reaction dmbd* + O* → CH3C(CH)C(CH2)CH3* + OH* on Ru(10-15), dmbd: 2,3-dimethylbutadiene
functional: rev-vdW-DF2
C-H bond length in the transition state (breaking bond): 1.43 Å
d(H–O) at the transition state for the incipient bond: 1.23 Å
magnitude of the TS imaginary frequency with the slab atoms held fixed: 1452 cm⁻¹
net Bader charge of the adsorbate at the transition state: -1.26 e
ZPE correction to Ea,fwd: -0.23 eV

the reaction CH3CH2CH2CH2* → CH3CH2CH2CH* + H* on Ru/Si-terminated CsCl-type RuSi(110)
functional: rev-vdW-DF2
C-H bond length in the transition state (breaking bond): 1.62 Å
magnitude of the TS imaginary frequency with the slab atoms held fixed: 766 cm⁻¹
net Bader charge of the adsorbate at the transition state: -0.81 e
ZPE correction to Ea,fwd: -0.12 eV

reaction Ir(CH2CHCHCH2)(Cp)* + O* → Ir(cyclo[CCHCHCHCH])(CH2CHCHCH2)* + OH* on Ir(111)
functional: rev-vdW-DF2
remark: a lower path, on which other bonds change too, may exist
C-H bond length in the transition state (breaking bond): 1.33 Å
d(H–O) at the transition state for the incipient bond: 1.40 Å
magnitude of the TS imaginary frequency with the slab atoms held fixed: 1067 cm⁻¹
net Bader charge of the adsorbate at the transition state: -0.41 e
ZPE correction to Ea,fwd: -0.10 eV

*CH₃C(C)CH₃ → *CH₃C(C)CH₂ + *H over Mo(110)
functional: rev-vdW-DF2
C-H bond length in the transition state (breaking bond): 1.45 Å
magnitude of the TS imaginary frequency with the slab atoms held fixed: 874 cm⁻¹
net Bader charge of the adsorbate at the transition state: -1.12 e
ZPE correction to Ea,fwd: -0.13 eV

the reaction cyclo[CH2CH2CH2CHCH]* → cyclo[CH2CH2CHCHCH]* + H* on Si-terminated C49-TiSi2(021) (axes a < c < b)
functional: rev-vdW-DF2
C-H bond length in the transition state (breaking bond): 1.36 Å
magnitude of the TS imaginary frequency with the slab atoms held fixed: 761 cm⁻¹
net Bader charge of the adsorbate at the transition state: -0.52 e
ZPE correction to Ea,fwd: -0.19 eV

*CH₂CHC → *CHCHC + *H on the Ni/Si-terminated NiSi(111) facet
functional: rev-vdW-DF2
C-H bond length in the transition state (breaking bond): 1.86 Å
magnitude of the TS imaginary frequency with the slab atoms held fixed: 790 cm⁻¹
net Bader charge of the adsorbate at the transition state: -2.69 e
ZPE correction to Ea,fwd: -0.16 eV

reaction CH2CH* → CH2C* + H* on Si-terminated ZrSi2(021) (axes c < a < b)
functional: rev-vdW-DF2
C-H bond length in the transition state (breaking bond): 1.57 Å
magnitude of the TS imaginary frequency with the slab atoms held fixed: 1128 cm⁻¹
net Bader charge of the adsorbate at the transition state: -1.37 e
ZPE correction to Ea,fwd: -0.16 eV

cyclo[CCHCHCHCH](ads) + O(ads) → cyclo[CCCHCHCH](ads) + OH(ads) on Rh(211)
functional: rev-vdW-DF2
C-H bond length in the transition state (breaking bond): 1.44 Å
d(H–O) at the transition state for the incipient bond: 1.19 Å
magnitude of the TS imaginary frequency with the slab atoms held fixed: 1293 cm⁻¹
net Bader charge of the adsorbate at the transition state: -1.04 e
ZPE correction to Ea,fwd: -0.15 eV

surface reaction CHCHCO(ads) + O(ads) → CCHCO(ads) + OH(ads) on Ni(111)
functional: rev-vdW-DF2
C-H bond length in the transition state (breaking bond): 1.45 Å
d(H–O) at the transition state for the incipient bond: 1.24 Å
magnitude of the TS imaginary frequency with the slab atoms held fixed: 1639 cm⁻¹
net Bader charge of the adsorbate at the transition state: -1.50 e
ZPE correction to Ea,fwd: -0.15 eV

the reaction CHOH* → COH* + H* on Al/Rh-terminated RhAl(110)
functional: rev-vdW-DF2
C-H bond length in the transition state (breaking bond): 1.42 Å
magnitude of the TS imaginary frequency with the slab atoms held fixed: 510 cm⁻¹
net Bader charge of the adsorbate at the transition state: -0.28 e
ZPE correction to Ea,fwd: -0.14 eV

surface reaction CH₃N(CH)CH₃(ads) + O(ads) → CH₃N(C)CH₃(ads) + OH(ads) on W(110)
functional: rev-vdW-DF2
C-H bond length in the transition state (breaking bond): 1.55 Å
d(H–O) at the transition state for the incipient bond: 1.22 Å
magnitude of the TS imaginary frequency with the slab atoms held fixed: 1426 cm⁻¹
net Bader charge of the adsorbate at the transition state: -1.68 e
ZPE correction to Ea,fwd: -0.11 eV

*CH₃NH → *CH₂NH + *H on the Al/Co-terminated CoAl(110) facet
functional: rev-vdW-DF2
C-H bond length in the transition state (breaking bond): 1.53 Å
magnitude of the TS imaginary frequency with the slab atoms held fixed: 759 cm⁻¹
net Bader charge of the adsorbate at the transition state: -0.86 e
ZPE correction to Ea,fwd: -0.14 eV